clean W(110), tricarbonyl(cycloheptatriene)molybdenum adsorbed on a full inhibitor layer of butanethiol (bound by BuSH → C4H9S* + ½ H2; 6.1 per nm²), less one molecule per cell,, simulation cell cross-section 1.48 nm² / rev-vdW-DF2//r2SCAN+rVV10 (remark: not checked against measurements; it binds more strongly between the inhibitors; the reference layer relaxed to a lower form) / molecular adsorption energy (negative if bound): -0.62 eV
clean Ru(0001), tris(acetylacetonato)ruthenium adsorbed on a full inhibitor layer of bis(dimethylamino)dimethylsilane (bound by SiMe2(NMe2)2 → SiC6H17N2* + ½ H2; 1.9 per nm²), simulation cell cross-section 1.57 nm² / rev-vdW-DF2//r2SCAN+rVV10 (remark: not checked against measurements) / molecular adsorption energy (negative if bound): -0.95 eV
amorphous SiO2 with 4.1 OH per 100 Å² of surface, reaction O-H* + MoCl5 → O-MoCl4* + HCl at a full inhibitor layer of (dimethylamino)dimethyl(3,3,3-trifluoropropyl)silane (bound by SiMe2(C2H4CF3)(NMe2) + H* → SiC5H10F3* + C2H7N; 2.1 per nm²), simulation cell cross-section 1.45 nm² / HSE06-D3(BJ)//r2SCAN+rVV10 (remark: not checked against measurements; one patch of a glass that a learned potential made; the slab has a lower form) / reaction energy (from the separated reactants to the adsorbed products): 0.52 eV / reaction energy (from the separated reactants to the separated products): 0.26 eV
W native oxide, modeled as a-WO3 with 4.1 OH/nm², reaction O-H* + Mo(MeCp)(CO)2(NO) → O-Mo(CO)2(NO)* + MeCpH (Mo(MeCp)(CO)2(NO) = dicarbonyl(methylcyclopentadienyl)(nitrosyl)molybdenum), simulation cell cross-section 1.46 nm² / rev-vdW-DF2//r2SCAN+rVV10 (remark: not checked against measurements; one patch of a glass that a learned potential made) / reaction energy (from the separated reactants to the adsorbed products): -0.46 eV / reaction energy (from the separated reactants to the separated products): 0.23 eV / desorption energy of the gaseous product: 0.70 eV
clean TiN(100) surface, reaction [C4H9S]* + MoO2(acac)2 → acac* + [C4H9S]MoO2(acac) (MoO2(acac)2 = bis(acetylacetonato)dioxomolybdenum) at a full inhibitor layer of butanethiol (bound by BuSH → C4H9S* + ½ H2; 5.6 per nm²), less one molecule per cell,, 1.78 nm² supercell, gas pressure 10 Pa / transition-state theory on r2SCAN+rVV10 (remark: not checked against measurements; a higher saddle may lie on the way; a structure isn't fully relaxed; from a constrained structure, not a true saddle; its electronic state is in doubt; other bonds change too; the reference layer relaxed to a lower form; with estimated vibrations) / log10 of the net rate per site in s⁻¹, ignoring competing reactions (150 °C): -28.7 / log10 of the net rate per site in s⁻¹, ignoring competing reactions (250 °C): -24.0 / log10 of the net rate per site in s⁻¹, ignoring competing reactions (350 °C): -20.9
amorphous HfO2 with 6.7 OH per 100 Å² of surface, reaction [C5H7O2]* + Hf(NO3)4 → NO3* + [C5H7O2]Hf(NO3)3* at a full inhibitor layer of acetylacetone (enol) (bound by Hacac + OH* → C5H7O2* + H2O; 3.3 per nm²), 1.19 nm² supercell, gas pressure 10 Pa / transition-state theory on r2SCAN+rVV10 (remark: not checked against measurements; from a constrained structure, not a true saddle; one patch of a glass that a learned potential made; the constraint may raise the top; with estimated vibrations) / log10 of the prefactor of the reaction from the adsorbed state in s⁻¹ (250 °C): 10.3
bare Cu(111), reaction MoO2(acac)2 → C10H13MoO6* + H* (by C-H scission; MoO2(acac)2 = bis(acetylacetonato)dioxomolybdenum), 1.48 nm² cell, gas at 10 Pa / transition-state theory on r2SCAN+rVV10 (remark: this method missed its lab check on sticking probabilities; assumes that the H is carried off; from a constrained structure, not a true saddle; with estimated vibrations) / log10 of the net rate per site in s⁻¹, ignoring competing reactions (150 °C): 2.2 / log10 of the net rate per site in s⁻¹, ignoring competing reactions (250 °C): 3.7 / log10 of the net rate per site in s⁻¹, ignoring competing reactions (350 °C): 4.0 / log10 of the net rate per site in s⁻¹, ignoring competing reactions (450 °C): 4.0
clean Mo(110), reaction MoO2Cl2 → MoO2Cl2* (between the inhibitors) at a full inhibitor layer of hexanethiol (bound by HexSH → C6H13S* + ½ H2; 5.9 per nm²), 1.54 nm² supercell, gas pressure 10 Pa / transition-state theory on optB88-vdW//r2SCAN+rVV10 (remark: not checked against measurements; from a constrained structure, not a true saddle; the inhibitors move aside, over an unknown barrier; the top may be a constrained point on the way into the layer; with estimated vibrations) / Arrhenius activation energy of the reaction from the adsorbed state (400 °C): 2.15 eV / log10 of the rate constant of the reaction from the adsorbed state in s⁻¹ (400 °C): -4.0 / log10 of the reaction probability per collision (400 °C): -16.2